First-principles data

Hf3Pt2CuIn2Sb in I-4m2
functional: r2SCAN
shear modulus: 68 GPa
Young's modulus: 175 GPa